Relaxed structures from a DFT study of the reaction SiCl3* → SiCl2* + Cl* (decomposition of an adsorbed fragment; the group's Cl moves to a surface Ge atom that is two bonds from its site, and its Si atom bonds to a surface Ge atom that is two bonds from its site) at the two atoms of one dimer (Ge-SiCl3 and Ge-Cl) on otherwise clean Si(001)-2×1, with its top layer of Ge

They can include metastable forms and reference structures, such as a clean host or a free molecule. Learned potentials proposed many of the starting structures, and made any amorphous part.

A slab (Cl4Ge16H34Si97), relaxed in r2SCAN+rVV10 with the first 64 atoms held:
151
Lattice="15.3748 0 0 0 15.3748 0 0 0 25" pbc="T T F"
H 1.922 0.789 6
H 5.766 0.789 6
H 9.609 0.789 6
H 13.453 0.789 6
H 1.922 3.055 6
H 5.766 3.055 6
H 9.609 3.055 6
H 13.453 3.055 6
H 1.922 4.633 6
H 5.766 4.633 6
H 9.609 4.633 6
H 13.453 4.633 6
H 1.922 6.899 6
H 5.766 6.899 6
H 9.609 6.899 6
H 13.453 6.899 6
H 1.922 8.476 6
H 5.766 8.476 6
H 9.609 8.476 6
H 13.453 8.476 6
H 1.922 10.742 6
H 5.766 10.742 6
H 9.609 10.742 6
H 13.453 10.742 6
H 1.922 12.32 6
H 5.766 12.32 6
H 9.609 12.32 6
H 13.453 12.32 6
H 1.922 14.586 6
H 5.766 14.586 6
H 9.609 14.586 6
H 13.453 14.586 6
Si 1.922 1.922 6.968
Si 5.766 1.922 6.968
Si 9.609 1.922 6.968
Si 13.453 1.922 6.968
Si 1.922 5.766 6.968
Si 5.766 5.766 6.968
Si 9.609 5.766 6.968
Si 13.453 5.766 6.968
Si 1.922 9.609 6.968
Si 5.766 9.609 6.968
Si 9.609 9.609 6.968
Si 13.453 9.609 6.968
Si 1.922 13.453 6.968
Si 5.766 13.453 6.968
Si 9.609 13.453 6.968
Si 13.453 13.453 6.968
Si 0 1.922 8.327
Si 3.844 1.922 8.327
Si 7.687 1.922 8.327
Si 11.531 1.922 8.327
Si 0 5.766 8.327
Si 3.844 5.766 8.327
Si 7.687 5.766 8.327
Si 11.531 5.766 8.327
Si 0 9.609 8.327
Si 3.844 9.609 8.327
Si 7.687 9.609 8.327
Si 11.531 9.609 8.327
Si 0 13.453 8.327
Si 3.844 13.453 8.327
Si 7.687 13.453 8.327
Si 11.531 13.453 8.327
Si 15.323 0 9.683
Si 3.887 3.847 9.69
Si 7.664 3.845 9.685
Si 11.558 3.85 9.7
Si 15.349 3.842 9.691
Si 3.862 7.681 9.682
Si 7.651 7.684 9.682
Si 11.572 7.674 9.661
Si 15.345 7.685 9.676
Si 3.878 11.537 9.676
Si 7.661 11.535 9.671
Si 11.583 11.545 9.675
Si 15.355 11.537 9.686
Si 3.864 15.37 9.696
Si 7.649 15.372 9.695
Si 11.537 15.368 9.694
Si 9.625 7.655 10.926
Si 9.622 11.564 10.928
Si 1.897 0.005 10.966
Si 1.936 3.848 10.97
Si 9.597 3.86 10.993
Si 1.911 7.69 10.969
Si 1.937 11.535 10.966
Si 9.586 15.357 11.002
Si 13.429 -0.001 11.12
Si 13.459 3.835 11.133
Si 5.787 3.851 11.128
Si 5.75 7.675 11.112
Si 13.452 7.681 11.096
Si 5.772 11.538 11.097
Si 13.47 11.55 11.122
Si 5.761 15.361 11.139
Si 9.702 9.609 12.153
Si 1.919 1.926 12.306
Si 9.643 1.922 12.301
Si 1.92 5.77 12.309
Si 9.582 5.791 12.335
Si 1.944 9.614 12.303
Si 1.902 13.457 12.301
Si 9.593 13.427 12.355
Si 5.745 1.919 12.516
Si 13.435 1.911 12.532
Si 5.759 5.774 12.545
Si 13.467 5.772 12.508
Si 5.752 9.612 12.465
Si 13.504 9.606 12.475
Si 5.753 13.43 12.545
Si 13.416 13.464 12.537
Si 7.854 9.59 13.51
Si 7.768 1.923 13.748
Si 11.487 9.644 13.672
Si 0.066 1.794 13.794
Si 11.436 1.829 13.818
Si 3.761 2.06 13.809
Si 3.761 5.639 13.808
Si 11.452 5.741 13.753
Si 0.074 5.906 13.805
Si 0.092 9.476 13.787
Si 3.789 9.748 13.8
Si 3.744 13.323 13.797
Si 11.409 13.524 13.832
Si 0.049 13.596 13.792
Si 7.751 5.825 13.859
Si 7.729 13.336 13.891
Ge 2.902 0.004 14.61
Ge 0.926 3.847 14.606
Ge 2.92 7.7 14.612
Ge 0.912 11.543 14.586
Ge 8.733 15.338 14.708
Ge 10.876 7.727 14.927
Ge 8.433 3.843 15.02
Ge 10.929 3.813 15.044
Ge 10.906 11.51 15.012
Ge 8.381 7.842 15.055
Ge 8.413 11.317 15.057
Ge 0.519 0.005 15.41
Ge 3.309 3.85 15.427
Ge 0.531 7.699 15.425
Ge 3.284 11.536 15.407
Ge 11.109 15.371 15.416
H 11.454 11.422 16.442
H 11.426 3.856 16.492
Si 7.778 9.573 16.668
Cl 11.78 7.775 16.917
Cl 7.591 3.764 17.035
Cl 5.746 9.498 17.024
Cl 8.732 9.596 18.479

A slab (Cl4Ge16H32Si97), relaxed in r2SCAN+rVV10 with the first 64 atoms held:
149
Lattice="15.3748 0 0 0 15.3748 0 0 0 25" pbc="T T F"
H 1.922 0.789 6
H 5.766 0.789 6
H 9.609 0.789 6
H 13.453 0.789 6
H 1.922 3.055 6
H 5.766 3.055 6
H 9.609 3.055 6
H 13.453 3.055 6
H 1.922 4.633 6
H 5.766 4.633 6
H 9.609 4.633 6
H 13.453 4.633 6
H 1.922 6.899 6
H 5.766 6.899 6
H 9.609 6.899 6
H 13.453 6.899 6
H 1.922 8.476 6
H 5.766 8.476 6
H 9.609 8.476 6
H 13.453 8.476 6
H 1.922 10.742 6
H 5.766 10.742 6
H 9.609 10.742 6
H 13.453 10.742 6
H 1.922 12.32 6
H 5.766 12.32 6
H 9.609 12.32 6
H 13.453 12.32 6
H 1.922 14.586 6
H 5.766 14.586 6
H 9.609 14.586 6
H 13.453 14.586 6
Si 1.922 1.922 6.968
Si 5.766 1.922 6.968
Si 9.609 1.922 6.968
Si 13.453 1.922 6.968
Si 1.922 5.766 6.968
Si 5.766 5.766 6.968
Si 9.609 5.766 6.968
Si 13.453 5.766 6.968
Si 1.922 9.609 6.968
Si 5.766 9.609 6.968
Si 9.609 9.609 6.968
Si 13.453 9.609 6.968
Si 1.922 13.453 6.968
Si 5.766 13.453 6.968
Si 9.609 13.453 6.968
Si 13.453 13.453 6.968
Si 0 1.922 8.327
Si 3.844 1.922 8.327
Si 7.687 1.922 8.327
Si 11.531 1.922 8.327
Si 0 5.766 8.327
Si 3.844 5.766 8.327
Si 7.687 5.766 8.327
Si 11.531 5.766 8.327
Si 0 9.609 8.327
Si 3.844 9.609 8.327
Si 7.687 9.609 8.327
Si 11.531 9.609 8.327
Si 0 13.453 8.327
Si 3.844 13.453 8.327
Si 7.687 13.453 8.327
Si 11.531 13.453 8.327
Si 15.325 0 9.682
Si 3.888 3.847 9.69
Si 7.666 3.845 9.686
Si 11.558 3.85 9.701
Si 15.35 3.842 9.69
Si 3.86 7.681 9.68
Si 7.648 7.684 9.68
Si 11.57 7.674 9.662
Si 15.345 7.685 9.675
Si 3.879 11.537 9.676
Si 7.662 11.535 9.672
Si 11.583 11.546 9.676
Si 15.356 11.537 9.685
Si 3.864 15.37 9.694
Si 7.652 15.372 9.698
Si 11.536 15.368 9.696
Si 9.622 7.653 10.927
Si 9.623 11.563 10.932
Si 1.898 0.004 10.966
Si 1.937 3.848 10.969
Si 9.599 3.862 10.996
Si 1.91 7.689 10.968
Si 1.937 11.534 10.966
Si 9.589 15.357 11.013
Si 13.432 0 11.117
Si 13.46 3.837 11.131
Si 5.787 3.851 11.129
Si 5.745 7.674 11.107
Si 13.453 7.681 11.093
Si 5.772 11.538 11.098
Si 13.471 11.549 11.12
Si 5.759 15.361 11.136
Si 9.697 9.608 12.153
Si 1.92 1.926 12.306
Si 9.639 1.931 12.312
Si 1.919 5.769 12.309
Si 9.576 5.788 12.34
Si 1.943 9.613 12.303
Si 1.904 13.457 12.3
Si 9.59 13.418 12.369
Si 5.742 1.917 12.514
Si 13.443 1.912 12.529
Si 5.756 5.777 12.544
Si 13.47 5.773 12.504
Si 5.747 9.608 12.462
Si 13.507 9.606 12.471
Si 5.75 13.432 12.543
Si 13.426 13.464 12.533
Si 7.846 9.581 13.507
Si 11.459 5.743 13.749
Si 11.492 9.644 13.666
Si 0.069 1.794 13.794
Si 11.45 1.832 13.817
Si 7.759 1.923 13.751
Si 3.761 2.061 13.809
Si 3.76 5.641 13.807
Si 0.074 5.907 13.805
Si 0.091 9.475 13.788
Si 3.787 9.748 13.8
Si 3.744 13.324 13.797
Si 11.427 13.534 13.831
Si 0.053 13.597 13.793
Si 7.744 5.828 13.86
Si 7.719 13.334 13.898
Ge 2.902 0.006 14.61
Ge 0.925 3.848 14.606
Ge 2.918 7.701 14.613
Ge 0.912 11.542 14.586
Ge 8.727 15.337 14.702
Ge 10.879 7.729 14.923
Ge 8.422 3.845 15.02
Ge 10.929 3.817 15.047
Ge 10.898 11.513 14.997
Ge 8.384 7.841 15.056
Ge 8.396 11.311 15.056
Ge 0.519 0.006 15.412
Ge 11.105 0.001 15.404
Ge 3.309 3.852 15.427
Ge 0.529 7.699 15.427
Ge 3.285 11.536 15.406
Si 7.774 9.567 16.67
Cl 11.781 7.785 16.914
Cl 7.557 3.766 17.026
Cl 5.742 9.482 17.021
Cl 8.723 9.6 18.482

A slab (Cl4Ge16H32Si97), relaxed in r2SCAN+rVV10 with the first 64 atoms held:
149
Lattice="15.3748 0 0 0 15.3748 0 0 0 25" pbc="T T F"
H 1.922 0.789 6
H 5.766 0.789 6
H 9.609 0.789 6
H 13.453 0.789 6
H 1.922 3.055 6
H 5.766 3.055 6
H 9.609 3.055 6
H 13.453 3.055 6
H 1.922 4.633 6
H 5.766 4.633 6
H 9.609 4.633 6
H 13.453 4.633 6
H 1.922 6.899 6
H 5.766 6.899 6
H 9.609 6.899 6
H 13.453 6.899 6
H 1.922 8.476 6
H 5.766 8.476 6
H 9.609 8.476 6
H 13.453 8.476 6
H 1.922 10.742 6
H 5.766 10.742 6
H 9.609 10.742 6
H 13.453 10.742 6
H 1.922 12.32 6
H 5.766 12.32 6
H 9.609 12.32 6
H 13.453 12.32 6
H 1.922 14.586 6
H 5.766 14.586 6
H 9.609 14.586 6
H 13.453 14.586 6
Si 1.922 1.922 6.968
Si 5.766 1.922 6.968
Si 9.609 1.922 6.968
Si 13.453 1.922 6.968
Si 1.922 5.766 6.968
Si 5.766 5.766 6.968
Si 9.609 5.766 6.968
Si 13.453 5.766 6.968
Si 1.922 9.609 6.968
Si 5.766 9.609 6.968
Si 9.609 9.609 6.968
Si 13.453 9.609 6.968
Si 1.922 13.453 6.968
Si 5.766 13.453 6.968
Si 9.609 13.453 6.968
Si 13.453 13.453 6.968
Si 0 1.922 8.327
Si 3.844 1.922 8.327
Si 7.687 1.922 8.327
Si 11.531 1.922 8.327
Si 0 5.766 8.327
Si 3.844 5.766 8.327
Si 7.687 5.766 8.327
Si 11.531 5.766 8.327
Si 0 9.609 8.327
Si 3.844 9.609 8.327
Si 7.687 9.609 8.327
Si 11.531 9.609 8.327
Si 0 13.453 8.327
Si 3.844 13.453 8.327
Si 7.687 13.453 8.327
Si 11.531 13.453 8.327
Si 7.633 -0.001 9.694
Si 15.322 0.002 9.682
Si 3.892 3.847 9.692
Si 7.668 3.842 9.689
Si 11.562 3.849 9.702
Si 15.354 3.844 9.688
Si 3.856 7.681 9.681
Si 7.646 7.685 9.681
Si 11.568 7.674 9.666
Si 15.337 7.684 9.681
Si 3.888 11.538 9.679
Si 7.667 11.535 9.674
Si 11.593 11.543 9.668
Si 15.369 11.535 9.68
Si 3.864 15.372 9.696
Si 11.525 15.371 9.697
Si 9.616 7.655 10.929
Si 9.64 11.558 10.921
Si 1.896 0.006 10.964
Si 1.938 3.851 10.969
Si 9.605 3.85 10.999
Si 1.905 7.692 10.969
Si 1.945 11.537 10.968
Si 9.566 15.355 11.002
Si 13.422 0.01 11.112
Si 5.793 3.846 11.136
Si 13.467 3.846 11.129
Si 5.743 7.678 11.107
Si 13.444 7.67 11.108
Si 5.779 11.55 11.107
Si 13.483 11.538 11.104
Si 5.75 15.365 11.149
Si 9.705 9.609 12.16
Si 1.916 1.927 12.303
Si 9.597 1.915 12.331
Si 1.913 5.772 12.309
Si 9.593 5.783 12.338
Si 1.945 9.615 12.305
Si 9.53 13.417 12.338
Si 1.906 13.462 12.302
Si 5.76 1.924 12.536
Si 13.445 1.921 12.527
Si 5.754 5.776 12.538
Si 13.441 5.762 12.531
Si 5.749 9.613 12.459
Si 13.514 9.606 12.474
Si 13.459 13.461 12.497
Si 5.773 13.438 12.563
Si 7.846 9.609 13.507
Si 11.502 9.606 13.676
Si 11.439 13.439 13.735
Si 0.07 1.797 13.798
Si 7.75 1.787 13.829
Si 3.758 2.059 13.804
Si 11.454 2.06 13.824
Si 3.756 5.646 13.804
Si 11.425 5.647 13.793
Si 0.065 5.905 13.806
Si 0.095 9.474 13.792
Si 3.79 9.752 13.801
Si 3.751 13.33 13.794
Si 0.06 13.593 13.797
Si 7.734 5.842 13.869
Si 7.75 13.484 13.914
Ge 2.897 0.006 14.609
Ge 0.926 3.851 14.61
Ge 2.917 7.706 14.613
Ge 0.914 11.538 14.593
Ge 10.525 0.046 14.654
Ge 8.675 3.805 14.681
Ge 10.899 7.679 14.922
Ge 8.409 7.864 15.041
Ge 10.804 11.487 14.962
Ge 8.299 11.37 15.053
Ge 0.513 0.006 15.416
Ge 3.308 3.851 15.418
Ge 11.06 3.863 15.435
Ge 0.528 7.696 15.428
Ge 3.288 11.544 15.405
Ge 8.159 15.357 15.453
Si 7.766 9.575 16.657
Cl 11.762 7.708 16.928
Cl 11.725 11.562 16.941
Cl 5.728 9.438 16.979
Cl 8.676 9.603 18.486
